Simulation summary

[G0W0@ωB97X-D3(BJ)//ωB97X-D3(BJ)] gaseous NiH(dmamp), name: (1-dimethylamino-2-methyl-2-propoxo)hydridonickel (remark: not checked against measurements): electron binding energy of occupied level 43, numbered downward from the highest with degenerate levels taken together = 29.8 eV
[G0W0@ωB97X-D3(BJ)//ωB97X-D3(BJ)] gaseous CuF(hfac), name: fluoro(hexafluoroacetylacetonato)copper (remark: not checked against measurements): electron binding energy of occupied level 43, numbered downward from the highest with degenerate levels taken together = 38.9 eV